Within HSE06 (partly with r2SCAN force constants) + T-matrix and Boltzmann transport, interstitial C in zinc-blende BP [F-43m] (charge +1, 1 unpaired electron, no free-carrier scattering, 1e20 defects/cm³) (remark: the same calculation in r2SCAN missed its lab check on dopants that give free carriers; leaves out scattering by the defect's spin or reorientation; from a small supercell, whose images affect the defect strongly) is found to have an average phonon-defect scattering rate at 1.5 THz of 0.15 ns⁻¹, an average phonon-defect scattering rate at 2 THz of 0.53 ns⁻¹, an average phonon-defect scattering rate at 3 THz of 3.7 ns⁻¹, an average phonon-defect scattering rate at 4 THz of 20 ns⁻¹, an average phonon-defect scattering rate at 6 THz of 140 ns⁻¹ and an average phonon-defect scattering rate at 8 THz of 110 ns⁻¹.
Within HSE06 (partly with r2SCAN force constants) + T-matrix and Boltzmann transport, Be substituting for Ga in hexagonal GaN (charge -1, no free-carrier scattering, 1e20 defects/cm³) (remark: the same calculation in r2SCAN missed its lab check on dopants that give free carriers; the defect's scattering is probably a little low) is found to have an average phonon-defect scattering rate at 1 THz of 0.037 ns⁻¹, an average phonon-defect scattering rate at 1.5 THz of 0.18 ns⁻¹, an average phonon-defect scattering rate at 2 THz of 0.57 ns⁻¹, an average phonon-defect scattering rate at 3 THz of 2.7 ns⁻¹, an average phonon-defect scattering rate at 4 THz of 9.9 ns⁻¹ and an average phonon-defect scattering rate at 6 THz of 53 ns⁻¹.
Sn substituting for Si in 4H-SiC [No. 186] (4H polytype, hexagonal (h) Si site, neutral, 1e20 defects/cm³) was studied in PBEsol (partly with r2SCAN force constants) + T-matrix and Boltzmann transport (remark: the same calculation in r2SCAN missed its lab check; from a small supercell, whose images affect the defect strongly), where its average phonon-defect scattering rate at 2 THz equals 1.4 ns⁻¹, its average phonon-defect scattering rate at 3 THz equals 15 ns⁻¹, its average phonon-defect scattering rate at 4 THz equals 230 ns⁻¹, its average phonon-defect scattering rate at 6 THz equals 130 ns⁻¹, its average phonon-defect scattering rate at 8 THz equals 69 ns⁻¹ and its average phonon-defect scattering rate at 12 THz equals 63 ns⁻¹.
Mn on Mg's site in MgO [Fm-3m] (charge +2, 3 unpaired electrons, no free-carrier scattering, 1e20 defects/cm³) was studied in HSE06 (partly with r2SCAN force constants) + T-matrix and Boltzmann transport (remark: the same calculation in r2SCAN missed its lab check on dopants that give free carriers; the defect's scattering is probably a little low; leaves out scattering by the defect's spin or reorientation), where its average phonon-defect scattering rate at 2 THz equals 0.22 ns⁻¹, its average phonon-defect scattering rate at 3 THz equals 1.2 ns⁻¹, its average phonon-defect scattering rate at 4 THz equals 4.8 ns⁻¹, its average phonon-defect scattering rate at 6 THz equals 77 ns⁻¹, its average phonon-defect scattering rate at 8 THz equals 98 ns⁻¹ and its average phonon-defect scattering rate at 12 THz equals 140 ns⁻¹.
Zr substituting for Al in wurtzite AlN (neutral, 1 unpaired electron, 1e20 defects/cm³) was studied in r2SCAN + T-matrix and Boltzmann transport (remark: this method missed its lab check; leaves out scattering by the defect's spin or reorientation; the change in the bonds probably reaches beyond the atoms calculated; the force constants are rough), where its average phonon-defect scattering rate at 2 THz equals 94 ns⁻¹, its average phonon-defect scattering rate at 3 THz equals 52 ns⁻¹, its average phonon-defect scattering rate at 4 THz equals 300 ns⁻¹, its average phonon-defect scattering rate at 6 THz equals 150 ns⁻¹, its average phonon-defect scattering rate at 8 THz equals 120 ns⁻¹ and its average phonon-defect scattering rate at 12 THz equals 130 ns⁻¹.
Within r2SCAN + T-matrix and Boltzmann transport, In on Si's site in beta-Si3N4 [P63/m] (charge -1, no free-carrier scattering, 1e20 defects/cm³) (remark: this method missed its lab check on dopants that give free carriers; the defect's scattering is probably a little low; this method makes the pure crystal's conductivity far too high) is found to have an average phonon-defect scattering rate at 2 THz of 5.2 ns⁻¹, an average phonon-defect scattering rate at 3 THz of 190 ns⁻¹, an average phonon-defect scattering rate at 4 THz of 490 ns⁻¹, an average phonon-defect scattering rate at 6 THz of 130 ns⁻¹, an average phonon-defect scattering rate at 8 THz of 170 ns⁻¹ and an average phonon-defect scattering rate at 12 THz of 140 ns⁻¹.
Within HSE06 (partly with r2SCAN force constants) + T-matrix and Boltzmann transport, F on N's site in BN [F-43m] (charge +1, 1 unpaired electron, no free-carrier scattering, 1e20 defects/cm³) (remark: the same calculation in r2SCAN missed its lab check on dopants that give free carriers; the defect's scattering is probably a little low; leaves out scattering by the defect's spin or reorientation; from a small supercell, whose images affect the defect strongly; rough, as an atom is too loosely held to be harmonic; rough, as its distortion may be an artifact of one k-point) is found to have an average phonon-defect scattering rate at 3 THz of 26 ns⁻¹, an average phonon-defect scattering rate at 4 THz of 130 ns⁻¹, an average phonon-defect scattering rate at 6 THz of 14 ns⁻¹, an average phonon-defect scattering rate at 8 THz of 84 ns⁻¹, an average phonon-defect scattering rate at 12 THz of 86 ns⁻¹ and an average phonon-defect scattering rate at 16 THz of 120 ns⁻¹.
Substitutional Be in diamond-cubic Ge [No. 227] (charge -2, no free-carrier scattering, 1e20 defects/cm³) was studied in r2SCAN + T-matrix and Boltzmann transport (remark: this method missed its lab check on dopants that give free carriers), where its average phonon-defect scattering rate at 0.5 THz equals 0.018 ns⁻¹, its average phonon-defect scattering rate at 1 THz equals 0.30 ns⁻¹, its average phonon-defect scattering rate at 1.5 THz equals 1.8 ns⁻¹, its average phonon-defect scattering rate at 2 THz equals 8.5 ns⁻¹, its average phonon-defect scattering rate at 3 THz equals 40 ns⁻¹ and its average phonon-defect scattering rate at 4 THz equals 48 ns⁻¹.
Interstitial F in wurtzite ZnO [P63mc] (charge -1, no free-carrier scattering, 1e20 defects/cm³) was studied in r2SCAN + T-matrix and Boltzmann transport (remark: this method missed its lab check on dopants that give free carriers; the defect's scattering is probably a little low; the longest shear waves are probably too slow), where its average phonon-defect scattering rate at 0.5 THz equals 0.038 ns⁻¹ and its average phonon-defect scattering rate at 1 THz equals 0.54 ns⁻¹.
Within r2SCAN + T-matrix and Boltzmann transport, interstitial Fe in diamond cubic Si [Fd-3m] (neutral, 2 unpaired electrons, 1e20 defects/cm³) (remark: this method missed its lab check; leaves out scattering by the defect's spin or reorientation) is found to have an average phonon-defect scattering rate at 1 THz of 0.12 ns⁻¹, an average phonon-defect scattering rate at 1.5 THz of 0.70 ns⁻¹, an average phonon-defect scattering rate at 2 THz of 2.9 ns⁻¹, an average phonon-defect scattering rate at 3 THz of 38 ns⁻¹, an average phonon-defect scattering rate at 4 THz of 86 ns⁻¹ and an average phonon-defect scattering rate at 6 THz of 100 ns⁻¹.
H substituting for O in sapphire (Al2O3) (charge -1, H relaxed off the site, like an interstitial beside a vacancy, no free-carrier scattering, 1e20 defects/cm³) was studied in HSE06 (partly with r2SCAN force constants) + T-matrix and Boltzmann transport (remark: the same calculation in r2SCAN missed its lab check on dopants that give free carriers; the defect's scattering is probably a little low), where its average phonon-defect scattering rate at 2 THz equals 1.6 ns⁻¹, its average phonon-defect scattering rate at 3 THz equals 13 ns⁻¹, its average phonon-defect scattering rate at 4 THz equals 150 ns⁻¹, its average phonon-defect scattering rate at 6 THz equals 170 ns⁻¹, its average phonon-defect scattering rate at 8 THz equals 160 ns⁻¹ and its average phonon-defect scattering rate at 12 THz equals 160 ns⁻¹.
Within HSE06 (partly with r2SCAN force constants) + T-matrix and Boltzmann transport, As substituting for Ga in zinc-blende GaP (neutral, 1e20 defects/cm³) (remark: the same calculation in r2SCAN missed its lab check; from a small supercell, whose images affect the defect strongly; the force constants are rough) is found to have an average phonon-defect scattering rate at 0.5 THz of 0.30 ns⁻¹, an average phonon-defect scattering rate at 1 THz of 7.6 ns⁻¹, an average phonon-defect scattering rate at 1.5 THz of 110 ns⁻¹, an average phonon-defect scattering rate at 2 THz of 300 ns⁻¹ and an average phonon-defect scattering rate at 3 THz of 75 ns⁻¹.
An interstitial Na atom in ZB GaAs (charge +1, no free-carrier scattering, 1e20 defects/cm³) was studied in PBEsol (partly with r2SCAN force constants) + T-matrix and Boltzmann transport (remark: the same calculation in r2SCAN missed its lab check on dopants that give free carriers; the defect's scattering is probably a little low), where its average phonon-defect scattering rate at 0.5 THz equals 0.014 ns⁻¹, its average phonon-defect scattering rate at 1 THz equals 0.32 ns⁻¹, its average phonon-defect scattering rate at 1.5 THz equals 3.3 ns⁻¹, its average phonon-defect scattering rate at 2 THz equals 28 ns⁻¹, its average phonon-defect scattering rate at 3 THz equals 64 ns⁻¹ and its average phonon-defect scattering rate at 4 THz equals 36 ns⁻¹.
Ca substituting for Ga in beta-Ga2O3 (octahedral Ga site, charge -1, no free-carrier scattering, 1e20 defects/cm³) was studied in HSE06 (partly with r2SCAN force constants) + T-matrix and Boltzmann transport (remark: the same calculation in r2SCAN missed its lab check on dopants that give free carriers; the defect's scattering is probably a little low; the longest shear waves are probably too slow), where its average phonon-defect scattering rate at 1 THz equals 0.21 ns⁻¹.
Substitutional Ca in diamond (C) (charge -2, no free-carrier scattering, 1e20 defects/cm³) was studied in HSE06 (partly with r2SCAN force constants) + T-matrix and Boltzmann transport (remark: the same calculation in r2SCAN missed its lab check on dopants that give free carriers; from a small supercell, whose images affect the defect strongly), where its average phonon-defect scattering rate at 4 THz equals 1500 ns⁻¹, its average phonon-defect scattering rate at 6 THz equals 23 ns⁻¹, its average phonon-defect scattering rate at 8 THz equals 25 ns⁻¹, its average phonon-defect scattering rate at 12 THz equals 70 ns⁻¹, its average phonon-defect scattering rate at 16 THz equals 160 ns⁻¹ and its average phonon-defect scattering rate at 24 THz equals 130 ns⁻¹.
An interstitial Si atom in zinc-blende AlAs (charge +2, no free-carrier scattering, 1e20 defects/cm³) was studied in r2SCAN + T-matrix and Boltzmann transport (remark: this method missed its lab check on dopants that give free carriers; the defect's scattering is probably a little low), where its average phonon-defect scattering rate at 0.5 THz equals 0.052 ns⁻¹, its average phonon-defect scattering rate at 1 THz equals 1.9 ns⁻¹, its average phonon-defect scattering rate at 1.5 THz equals 160 ns⁻¹, its average phonon-defect scattering rate at 2 THz equals 89 ns⁻¹, its average phonon-defect scattering rate at 3 THz equals 89 ns⁻¹ and its average phonon-defect scattering rate at 4 THz equals 93 ns⁻¹.
Ni substituting for Sn in cassiterite (SnO2) (neutral, 1e20 defects/cm³) was studied in r2SCAN + T-matrix and Boltzmann transport (remark: this method missed its lab check), where its average phonon-defect scattering rate at 1.5 THz equals 0.60 ns⁻¹, its average phonon-defect scattering rate at 2 THz equals 1.9 ns⁻¹, its average phonon-defect scattering rate at 3 THz equals 21 ns⁻¹, its average phonon-defect scattering rate at 4 THz equals 54 ns⁻¹, its average phonon-defect scattering rate at 6 THz equals 84 ns⁻¹ and its average phonon-defect scattering rate at 8 THz equals 80 ns⁻¹.
Within PBEsol (partly with r2SCAN force constants) + T-matrix and Boltzmann transport, La on In's site in ZnInGaO4 [R3m] (ordered model, neutral, 1e20 defects/cm³) (remark: the same calculation in r2SCAN missed its lab check; the real, disordered material conducts heat much less well) is found to have an average phonon-defect scattering rate at 0.5 THz of 0.0096 ns⁻¹, an average phonon-defect scattering rate at 1 THz of 0.18 ns⁻¹, an average phonon-defect scattering rate at 1.5 THz of 3.4 ns⁻¹, an average phonon-defect scattering rate at 2 THz of 16 ns⁻¹, an average phonon-defect scattering rate at 3 THz of 36 ns⁻¹ and an average phonon-defect scattering rate at 4 THz of 38 ns⁻¹.
Within r2SCAN + T-matrix and Boltzmann transport, Sb substituting for In in zinc-blende InP [No. 216] (charge +1, 1 unpaired electron, no free-carrier scattering, 1e20 defects/cm³) (remark: this method missed its lab check on dopants that give free carriers; the defect's scattering is probably a little low; leaves out scattering by the defect's spin or reorientation) is found to have an average phonon-defect scattering rate at 0.5 THz of 0.42 ns⁻¹, an average phonon-defect scattering rate at 1 THz of 16 ns⁻¹, an average phonon-defect scattering rate at 1.5 THz of 120 ns⁻¹, an average phonon-defect scattering rate at 2 THz of 42 ns⁻¹ and an average phonon-defect scattering rate at 3 THz of 17 ns⁻¹.
Within r2SCAN + T-matrix and Boltzmann transport, Ca substituting for Si in zinc-blende Ge0.5Si0.5 (ordered model, charge -2, Ca relaxed off the site, no free-carrier scattering, 1e20 defects/cm³) (remark: this method missed its lab check on dopants that give free carriers; the real, disordered material conducts heat much less well) is found to have an average phonon-defect scattering rate at 0.5 THz of 0.074 ns⁻¹, an average phonon-defect scattering rate at 1 THz of 1.5 ns⁻¹, an average phonon-defect scattering rate at 1.5 THz of 22 ns⁻¹, an average phonon-defect scattering rate at 2 THz of 140 ns⁻¹, an average phonon-defect scattering rate at 3 THz of 130 ns⁻¹ and an average phonon-defect scattering rate at 4 THz of 99 ns⁻¹.
O substituting for N in hexagonal InN (charge +1, no free-carrier scattering, 1e20 defects/cm³) was studied in PBEsol (partly with r2SCAN force constants) + T-matrix and Boltzmann transport (remark: the same calculation in r2SCAN missed its lab check on dopants that give free carriers; the defect's scattering is probably a little low; the host's gap nearly or wholly closes in this functional), where its average phonon-defect scattering rate at 0.5 THz equals 0.0015 ns⁻¹, its average phonon-defect scattering rate at 1 THz equals 0.033 ns⁻¹, its average phonon-defect scattering rate at 1.5 THz equals 0.22 ns⁻¹, its average phonon-defect scattering rate at 2 THz equals 1.1 ns⁻¹, its average phonon-defect scattering rate at 3 THz equals 8.2 ns⁻¹ and its average phonon-defect scattering rate at 4 THz equals 6.1 ns⁻¹.
Within HSE06 (partly with r2SCAN force constants) + T-matrix and Boltzmann transport, Ti substituting for In in c-In2O3 (C2-symmetric In site, charge +1, no free-carrier scattering, 1e20 defects/cm³) (remark: the same calculation in r2SCAN missed its lab check on dopants that give free carriers; the defect's scattering is probably a little low) is found to have an average phonon-defect scattering rate at 0.5 THz of 0.013 ns⁻¹, an average phonon-defect scattering rate at 1 THz of 0.21 ns⁻¹, an average phonon-defect scattering rate at 1.5 THz of 1.1 ns⁻¹, an average phonon-defect scattering rate at 2 THz of 3.5 ns⁻¹, an average phonon-defect scattering rate at 3 THz of 26 ns⁻¹ and an average phonon-defect scattering rate at 4 THz of 46 ns⁻¹.